tetragonal Li3PS4 in I-42m by an optimally tuned hybrid → calculated bandgap 5.12 eV